1. PdNiSb (palladium nickel antimonide) (F-43m): DFT-r2SCAN lattice constant a 5.896 Å, density 9.298 g/cm³, mean distance to the nearest neighbour 2.553 Å, shortest distance between two atoms 2.553 Å
2. Ga8P2As5Sb (Pm), aluminum at the gallium position (site 5 of 8), 1 in 16: DFT-r2SCAN lattice constant a 6.930 Å, lattice constant b 3.999 Å, lattice constant c 13.18 Å, mean distance from the doped site to its 4 nearest neighbours 2.451 Å, change in volume per atom 0.053 %